## Bi6PoTe2 (space group P-3m1, no. 164)
r²SCAN+D4 results
K0: 32 GPa

## ZrO2 (space group Pbca)
r2SCAN results
K0: 181 GPa
experiment: bulk modulus 290 GPa (OI)

## HgHf2C (space group R-3m, no. 166)
r2SCAN results
K0: 144 GPa

## V3NiLi11O10F5 (space group C2, no. 5)
r²SCAN+U results
K0: 105 GPa

## GaZnCo4FeSc (space group I41md, no. 109)
PBEsol results
K0: 186 GPa

## InTe (space group Pm-3m)
r²SCAN+rVV10 results
K0: 46 GPa
experiment: bulk modulus 90.2 GPa (8-coordinate, high-pressure phase)

## SrCu2O2 (space group I41/amd)
r²SCAN+U results
K0: 84 GPa

## AlDyB4 (space group Pbam, no. 55)
r2SCAN results
K0: 185 GPa